First-principles data

We ran r²SCAN on LaCuP (P-6m2) and found that its ΔH$_f$ is -1.1 eV/atom.
We ran r²SCAN on beta-LuBO$_3$ and found that its electron band mass is 0.48 m₀.
When ZnZr$_6$N$_4$ (Cmcm) is calculated with r²SCAN, the interband imaginary permittivity ε″ at 3 eV is 10 and the interband imaginary permittivity ε″ at 5 eV is 6.8.
When WPd$_7$ (I4/mmm) is calculated with r²SCAN, the unscreened plasma frequency is 3.84 eV, the root-mean-square Fermi velocity is 3.36 ×10⁵ m/s, the ρ$_0$ × λ is 13.1 ×10⁻¹⁶ Ω m², the minimum plasma frequency is 3.80 eV, the ħω_p (max) is 3.86 eV and the ρ × λ (best axis) is 13.0 ×10⁻¹⁶ Ω m².